Simulation summary

Within r2SCAN, an O atom (neighbours Ga at 1.84 Å (which has 4 O), In at 2.15 Å (6 O), In at 2.18 Å (4 O); 3.61 Å from the defect) at an O vacancy holding one H (charge -1; as H on metal; the missing O was bonded to 2 In and 1 Ga; nearest metals In at 1.8 Å, Ga at 2.1 Å, In at 2.4 Å, In at 3.5 Å and Ga at 3.5 Å) in amorphous InGaZnO4 (cooled at 270 K/ps) (remark: not checked against measurements; a learned potential made the glass; it may ionize in a larger cell; metals trap two of the electrons, and in HSE06 such forms are almost never as stable as charge +1; without the cell's charged background, about 0.2 eV higher per unit of positive charge; with the core hole its sign may differ) is found to have an initial-state oxygen 1s core-electron binding energy minus its mean value in the film without defects of -0.48 eV and a defect-induced initial-state shift in the O 1s binding energy of the same atom of -0.69 eV.